Calculated properties

Formula; Space group; Case; Functional; Remark; Electron affinity [eV]
MoSeTe; P-3m1; sheet, 1 layer; HSE06@PBE; doubtful; 3.1
zinc-blende mercuric selenide; #216; (110)-oriented surface, d_slab = 6.5 Å; LDA; -; 4.9
ScSnSbTe4; R3m; sheet, 1 layer; vdW-DF2; doubtful; 3.9
Zn2STe; #160; (11-20)-oriented surface, d_slab = 8.1 Å; HSE06@PBE; -; 3.3